Calculations on the (221) TaZn3 surface (Pm-3m) with r2SCAN meta-GGA yield a surface energy of 2.29 J/m2. Calculations on the (010) surface of SnVO4 (Cmmm) with r2SCAN meta-GGA yield a surface energy of 0.90 J/m2. With r2SCAN+rVV10, we obtain for the (221) surface of Rb2S3 (Cmc21) a surface energy of 0.30 J/m2. With r2SCAN meta-GGA, we obtain for the (01-12) Sc3ZnGa2 surface (P-3m1) a surface energy of 1.46 J/m2. Calculations on the (103) Cu4MnSe4 surface (I-42m) with r2SCAN meta-GGA yield a surface energy of 0.44 J/m2. Calculations on the (201) YIrSi surface (Pnma) with r2SCAN meta-GGA yield a surface energy of 1.60 J/m2. With r2SCAN meta-GGA, we obtain for the (10-10) NaBr surface (P63/mmc) a surface energy of 0.15 J/m2. As measured, NaBr (Fm-3m) has a surface energy of 0.178 J/m² ((001) face, extrapolated to 0 K, cleavage or contact angle). With r2SCAN meta-GGA, we obtain for the (10-12) surface of LaRh3PtB (P6/mmm) a surface energy of 1.79 J/m2.